Simulation summary

crystal  space group  system  functional  remark  result
atomic N adsorbed on N/Ti-terminated TiN(100)  -  -  rev-vdW-DF2  -  shortest bond from adsorbate N to surface N 1.40 Å; shortest bond from adsorbate N to surface Ti 2.03 Å
clean W(110)  -  reaction C4H11OSi* → CH3* + C3H8OSi* at a full inhibitor layer of methoxytrimethylsilane (bound by SiMe3(OMe) → SiC4H11O* + ½ H2; 2.7 per nm²), 1.48 nm² periodic slab model  r2SCAN+rVV10  other bonds change too; some of the layer's molecules broke further as it was packed  O-C distance at the transition state (a bond that the reaction breaks) 1.95 Å; lower bound on the transition state's imaginary frequency 746 cm-1; zero-point correction to the activation barrier -0.12 eV
amorphous Ga-Zn oxide (Ga:Zn = 1:1)  -  O atom (bonded to 1 Ga and 3 Zn; 2.77 Å from the defect) at interstitial H (charge -1; as H on metal; nearest metals Ga at 1.6 Å, Ga at 2.2 Å, Ga at 3.0 Å, Zn at 3.1 Å and Zn at 3.3 Å)  r2SCAN meta-GGA  not checked against measurements; a learned potential made the glass; usually not the lowest form at this charge; without the cell's charged background, about 0.2 eV higher per unit of positive charge; with the core hole its sign may differ  initial-state O 1s binding-energy shift (relative to its element's mean in the defect-free film) 0.21 eV; initial-state O 1s binding-energy shift (relative to the same atom without the defect) -0.06 eV
H-passivated Si(100)-2×1 with each dimer atom bonded to one H  -  reaction MoO2Br2 → MoO2Br* + Br* (opening one of the surface's Si-Si bonds), 1.18 nm² periodic slab model  r2SCAN+rVV10  -  Mo-Si distance at the transition state (a bond that the reaction forms) 2.81 Å; Br-Si distance at the transition state (a bond that the reaction forms) 2.48 Å; Mo-Br distance at the transition state (a bond that the reaction breaks) 2.72 Å; Si-Si distance at the transition state (a bond that the reaction breaks) 2.79 Å; lower bound on the transition state's imaginary frequency 130 cm-1
H₃O⁺-mediated Si–O bond hydrolysis in Si(OH)₃–OSiF₃ (SiO₂ cluster model) in aqueous solution  -  microsolvated by 3 extra waters, 1 mol/L etchant, associative route  ωB97M-V/SMD//B3LYP-D4  this method missed its lab check; probably too high, as the hydronium must stay beside the bond  electronic energy of the reactant complex relative to the separated reactants -41.2 kJ/mol; electronic energy of the first transition state relative to the separated reactants (Si-O forms) -14.0 kJ/mol; electronic energy of the intermediate relative to the separated reactants (adduct) -20.5 kJ/mol; electronic energy of the second transition state relative to the separated reactants (Si-O breaks and H transfer) 24.4 kJ/mol; electronic energy of the product complex relative to the separated reactants -21.7 kJ/mol
a free-standing (101) film of 6 cation layers cut from tetragonal (P42/nmc) HfO2  -  indexed on a 3.6 × 3.6 × 5.2 Å cell, bare, doped with 2 Sm for Hf and 1 O vacancy per 45 Å² cell, dopants in the middle layers  PBEsol on r2SCAN+rVV10 geometries  not checked against measurements; the doped film is only metastable  solution energy (taking up bixbyite Sm2O3 and giving off monoclinic HfO2) -0.198 eV per Sm; magnitude of the change on doping in the vacuum-level step 0.41 eV
gas-phase dissociative ionization e⁻ + Ir(C5Me5)(CO)2 → Ir(C5Me5)(CO) + CO⁺ + 2 e⁻  -  -  B2GP-PLYP-D3(BJ)//ωB97X-D3(BJ)  not checked against measurements; a ground state's spin is unsure  thermochemical threshold energy at 0 K 17.18 eV
a-Ga₂O₃  -  Ga atom (bonded to 5 O at 1.89 to 2.00 Å), defect-free, melt-quenched sample 1  HSE06 on r2SCAN geometries  such values missed their lab check; a learned potential made the glass  quadrupole coupling C_Q of ⁷¹Ga 18.8 MHz
reaction Ru(tmm)(CO)* → Ru(CO)* + tmm* on Al-terminated RuAl(100)  -  tmm: trimethylenemethane  rev-vdW-DF2  this method missed its lab check; DFT didn't follow the whole path; an earlier saddle may be higher  activation barrier from the adsorbed reactant 0.97 eV
beta-Si₃N₄  P6₃/m  interstitial Cr diffusion, path: the lowest for long-range travel along one line, charge +2  GGA-PBEsol  not checked against measurements  migration barrier 0.31 eV; migration volume (positive if pressure raises the barrier) 0.6 Å³
isolated neutral Be–Bi atom pair  -  lowest-lying state found, measured from the free-atom dissociation limit  scalar-relativistic CCSD(T)  not checked against measurements; lacks spin-orbit coupling, which matters here  interaction energy (0.8 Å apart) 130.6 eV; interaction energy (0.9 Å apart) 83.58 eV; interaction energy (1 Å apart) 54.91 eV; interaction energy (1.1 Å apart) 36.91 eV; interaction energy (1.2 Å apart) 25.20 eV; interaction energy (1.3 Å apart) 17.35 eV
zinc-blende Ge₀.₅Si₀.₅  -  Be substitutional on Ge  r2SCAN with HSE06 band edges  a further charge may be stable  highest stable charge 0.00 e; lowest stable charge -2 e
cyclo[CH₂CH₂CH₂CHCH]* → cyclo[CH₂CH₂CHCHCH]* + H* on Ru(101̄1)  -  -  harmonic transition-state theory on optB88-vdW//rev-vdW-DF2  the same calculation in rev-vdW-DF2 missed its lab check on barriers  log10 of the forward rate constant in s⁻¹ (200 °C) 11.1; log10 of the forward rate constant in s⁻¹ (300 °C) 11.3; log10 of the forward rate constant in s⁻¹ (400 °C) 11.5; log10 of the backward rate constant in s⁻¹ (300 °C, per site at unit coverages) 7.5; log10 of the reaction probability per collision from the gas (300 °C) 0.0
Al8 Cu4 Lu1  I4/mmm  r²SCAN geometry  LAK  -  product ρλ of resistivity and mean free path (constant mean free path, along a) 17.9 ×10⁻¹⁶ Ω m²; product ρλ of resistivity and mean free path (constant mean free path, along c) 16.1 ×10⁻¹⁶ Ω m²; product ρλ of resistivity and mean free path (constant mean free path, from the conductivity's mean over directions) 17.3 ×10⁻¹⁶ Ω m²
fluorinated MgO(111), with 13.1 bridging F per nm²  -  Al atom (bonded to 3 Cl, and to F of the surface) of intact adsorbed AlCl3, adsorption density 1.09 nm⁻²  PBEsol ΔSCF on r2SCAN+rVV10 geometries  its lab check passed, but had no case like this; its calibration, in a metal, may not carry over  core-level Al 2p3/2 binding energy (from the vacuum level of the adsorbate-free surface, calibrated to one measured line) 80.52 eV
NiAl  Pm-3m  B trapped at a vacancy of Al  PBEsol on rescaled r2SCAN geometries  not checked against measurements; the lone vacancy reconstructs, with one Ni atom moved from its own site to a site of Al  log10 of the vacancies per host atom needed to trap half of the B (100 °C) -39.6; log10 of the vacancies per host atom needed to trap half of the B (400 °C) -22.0; log10 of the vacancies per host atom needed to trap half of the B (800 °C) -13.9
reaction HfCl₃(OH)(g) + e⁻ → HfCl₃⁻(g) + OH(g)  -  -  r2SCAN-D4//ωB97X-D3(BJ)  not checked against measurements  thermochemical threshold energy at 0 K 4.57 eV
ZnInGaO4  R3m  Si on Zn's site, ordered model, charge +2, no free-carrier scattering, 1e20 defects/cm³, averaged over directions  PBEsol (partly with r2SCAN force constants) + T-matrix and Boltzmann transport  the same calculation in r2SCAN missed its lab check on dopants that give free carriers; the defect's scattering is probably a little low; the real, disordered material conducts heat much less well  lattice thermal conductivity at 200 K 26.8 W/(m K); lattice thermal conductivity at 400 K 12.9 W/(m K); lattice thermal conductivity at 600 K 8.53 W/(m K)
fivefold-coordinated site on the α-AlF₃ (011̄2) surface  -  ligand transfer F* + Si(CH3)4 → CH3* + SiF(CH3)3, which hands CH3 to a top Al atom (originally bonded to 5 F), in-plane supercell area: 1.92 nm2  r2SCAN+rVV10  this method missed its lab check on barriers  activation barrier (from the adsorbed state) 1.27 eV; transition-state energy (relative to the separated reactants) 0.33 eV; reverse barrier (from the adsorbed products) 0.93 eV; overall barrier (largest rise from any state to a later one, desorption included) 2.14 eV
free-standing (111) slab of monoclinic (P21/c) HfO₂ with 5 cation layers  -  4 O adsorbed as peroxide per 49 Å² cell on each surface  r2SCAN on r2SCAN+rVV10 geometries  not checked against measurements  surface energy (mean of both faces, relative to the crystal and free O2 at 0 K) 2.19 J/m2; energy relative to the bulk monoclinic (P21/c) phase and free O2 at 0 K 665.1 meV per cation; energy change from the bare film (per O added as a peroxide, taking up O2, negative if favorable) 0.535 eV; magnitude of the difference between its faces' vacuum levels 0.01 eV
near-interface oxygen vacancy in a-Al₂O₃/a-SiO₂  -  mixed Al/Si coordination (1 Al, 1 Si), 0.5 Å inside a-SiO₂ from interface 1  TASK  one site in one model; shallow levels aren't counted  stable charge with the Fermi level at the VBM of amorphous Al2O3 2 e; stable charge with the Fermi level at the CBM of amorphous Al2O3 0.00 e
silver substituted on the Cu sublattice at the symmetric (101)[010] tilt grain boundary in θ-CuAl₂  -  number of solute atoms per unit GB area = 1.08 nm⁻²  r2SCAN meta-GGA  a lower structure of the clean boundary exists  shortest Ag-Al distance 2.55 Å; shortest Ag-Cu distance 2.58 Å; Bader charge of the Ag solute -1.96 e; expansion normal to the boundary, relative to the clean one 0.06 Å
α-cristobalite SiO₂(101) surface with a single-silanol density of 4.9 nm⁻²  -  reaction O-H* + SiMe3(NMe2) → O-SiMe3* + HNMe2 (SiMe3(NMe2) = (dimethylamino)trimethylsilane), supercell area 1.63 nm², p_gas = 10 Pa  transition-state theory on optB88-vdW//r2SCAN+rVV10  r2SCAN+rVV10 missed its lab check on sticking probabilities  log10 of the net rate per site in s⁻¹, ignoring competing reactions (150 °C) 2.5; log10 of the net rate per site in s⁻¹, ignoring competing reactions (250 °C) 1.6; log10 of the net rate per site in s⁻¹, ignoring competing reactions (350 °C) 1.0; log10 of the net rate per site in s⁻¹, ignoring competing reactions (450 °C) 0.5
Li1 O3 Ta1  R3c  LiNbO₃ structure, sheared on the (112̄0) plane in the [11̄00] direction, all other stresses zero  RPBE  -  true shear stress (at 1.4% shear strain) 1.07 GPa; true shear stress (at 3.5% shear strain) 2.62 GPa; true shear stress (at 7% shear strain) 4.89 GPa; true shear stress (at 10.5% shear strain) 6.47 GPa; true shear stress (at 12.2% shear strain) 6.84 GPa; true shear stress (at 13% shear strain) 6.87 GPa